First-principles data

With transition-state theory on r2SCAN+rVV10, we obtain for bis(ethylcyclopentadienyl)ruthenium adsorbed on a full inhibitor layer of butanethiol (bound by BuSH + OH* → C4H9S* + H2O; 2.7 per nm²), less one molecule per cell, on amorphous TiO2 with 4.1 OH per nm² (1.46 nm² cell) (remark: not checked against measurements; one patch of a glass that a learned potential made; with estimated vibrations) an Arrhenius E_a for molecular desorption at 250 °C of 0.72 eV, a log10(ν_des / s⁻¹) for desorption of the intact molecule at 250 °C of 18.2, a log10 of the rate constant for non-dissociative desorption in s⁻¹ at 150 °C of 9.6, a log10 of the rate constant for non-dissociative desorption in s⁻¹ at 250 °C of 11.3 and a log10 of the rate constant for non-dissociative desorption in s⁻¹ at 350 °C of 12.4. Calculations on the reaction Al (adatom) + Si (top layer) → Al (top layer) + Si (adatom) (an adatom's exchange into the top layer) on clean Si(001)-2×1, strained by −3.0% in its plane (2.22 nm² cell) with HSE06-D3(BJ)//r2SCAN+rVV10 (remark: not checked against measurements) yield an energy change of the reaction of 0.39 eV. With HSE06 on r2SCAN geometries, we obtain for a Zn atom (bonded to 4 O; 3.38 Å from the defect) at an O vacancy holding one H (charge +1; as H on metal; the missing O was bonded to 1 In and 2 Ga; nearest metals Ga at 1.9 Å, Ga at 1.9 Å, In at 2.7 Å, Zn at 3.4 Å and In at 3.5 Å) in amorphous oxide with a metal composition of In:Ga:Zn = 1:3:2 (remark: such values missed their lab check; a learned potential made the glass) an electric quadrupole interaction constant C_Q(⁶⁷Zn) of 18.0 MHz. With PBEsol, we obtain for a cluster of 5 Mg atoms on a WSe2 monolayer (most stable cluster geometry obtained, surface reaction not included) (remark: the same calculation in r2SCAN+rVV10 missed its lab check) an E_b = [n E_adatom/slab − E_cluster/slab − (n − 1) E_slab]/n of 0.45 eV, an energy to remove one atom from the cluster as an isolated adatom of 0.73 eV, an E/atom above the bulk metal of 0.96 eV, a cohesive energy per atom of the adsorbed cluster, including its bonding to the surface, vs. free atoms (positive = bound) of 0.75 eV and an E_3 + E_2 − E_N (adsorbed clusters, N the total number of atoms) of 0.83 eV. With optB88-vdW//rev-vdW-DF2, we obtain for an atomic oxygen adsorbate layer on the Sc/Si-terminated ScSi(010) slab (bulk cell with c < a < b) (supercell area of 1.16 nm²) (remark: not checked against measurements; the surface itself rearranges; lies above a mixture of thinner and denser layers in rev-vdW-DF2; the program warned about an electronic state) an E_f per adsorbate at 2.6 nm⁻² (average, referenced to O2(g)) of -4.26 eV, an E_f per adsorbate at 9.5 nm⁻² (average, referenced to O2(g)) of -4.34 eV and an E_f per adsorbate at 12.0 nm⁻² (average, referenced to O2(g)) of -4.42 eV. With r2SCAN+rVV10, we obtain for the reaction SiH3* → SiH2* + H* (decomposition of an adsorbed fragment; the group's H moves to a surface Si atom that is two bonds from its site) at two neighbouring top atoms (Si-SiH3 and bare Si) on otherwise H-terminated 4H-SiC(0001) (0.98 nm² supercell) a bond distance of the new H-Si bond in the product state of 1.49 Å. With r²SCAN, we obtain for H interstitial near the interface of coherent Si0.5Ge0.5 on Si(001) (8.1 Å inside Si0.5Ge0.5 from interface 1, neighbours 1 Ge + 1 Si (charge +1) and 1 Si (charge -1)) (remark: one site in one model; the same calculation in HSE06 missed its lab check) a defect transition level (+1/-1) above E_V of Si0.5Ge0.5 of 0.06 eV. Calculations on a pair of neutral Ga and Au atoms in vacuum (lowest-energy spin-unrestricted solution found) with scalar-relativistic r2SCAN yield an expectation value of S² at a separation of 1.4 Å of 0.00, an expectation value of S² at a separation of 1.5 Å of 0.00, an expectation value of S² at a separation of 1.6 Å of 0.00, an expectation value of S² at a separation of 1.8 Å of 0.00, an expectation value of S² at a separation of 2 Å of 0.00 and an expectation value of S² at a separation of 2.2 Å of 0.00. Calculations on Na at the Hf position in m-HfO2 (charge state -3, free-carrier scattering neglected, defect concentration 1 × 10²⁰ cm⁻³) with r2SCAN + T-matrix and Boltzmann transport (remark: this method missed its lab check on dopants that give free carriers; the host's anharmonic force constants fit less well than usual) yield a mode-averaged phonon scattering rate at 1.5 THz due solely to defect-induced mass disorder of 0.76 ns⁻¹, a mode-averaged phonon scattering rate at 2 THz due solely to defect-induced mass disorder of 2.3 ns⁻¹, a mode-averaged phonon scattering rate at 3 THz due solely to defect-induced mass disorder of 13 ns⁻¹, a mode-averaged phonon scattering rate at 4 THz due solely to defect-induced mass disorder of 38 ns⁻¹, a mode-averaged phonon scattering rate at 6 THz due solely to defect-induced mass disorder of 52 ns⁻¹ and a mode-averaged phonon scattering rate at 8 THz due solely to defect-induced mass disorder of 18 ns⁻¹. Calculations on the reaction MoO2Cl2 → MoO2Cl* + Cl* at a full inhibitor layer of acetic acid (bound by AcOH → C2H3O* + O* + ½ H2; 3.9 per nm²), less one molecule per cell, on Mo (110), bare (1.54 nm² periodic slab, gas held at 10 Pa) with transition-state theory on r2SCAN+rVV10 (remark: not checked against measurements; the product can fall back, so it assumes a further step that takes 1 s; with estimated vibrations) yield a lg(r_net / s⁻¹) per site, competing pathways excluded, T = 250 °C of 4.2, a lg(r_net / s⁻¹) per site, competing pathways excluded, T = 400 °C of 3.8 and a lg(r_net / s⁻¹) per site, competing pathways excluded, T = 550 °C of 3.2. Calculations on an O atom (bonded to 3 In and 1 Ga at 1.99 to 2.24 Å) in amorphous oxide with a metal composition of In:Ga:Zn = 4:1:1 (undefected host, quenched structure no. 4) with HSE06 on r2SCAN geometries (remark: such values missed their lab check; a learned potential made the glass) yield a nuclear quadrupole coupling constant C_Q of ¹⁷O of 3.06 MHz. With RPBE + transition-state theory with r2SCAN vibrations, we obtain for Pd vacancy in PdSi (Pnma) (remark: the same calculation in r2SCAN missed its lab check on diffusion in compounds; a lower path may exist) a log10 D_d ∥ c (defect diffusivity in cm²/s, T = 300 °C) of -18.3.